{"compound": "Cs₃SbTe₃", "space_group": "R3m", "system": "Ge_{Sb} defect, 1 out of 4", "method": "PBE0", "computed largest energy gap near the Fermi level [eV]": 1.786, "computed E_gap (HOMO-LUMO) [eV]": 1.786, "total magnetic moment per cell [Bohr magnetons]": 1, "maximum atom-resolved spin moment [Bohr magnetons]": 0.191}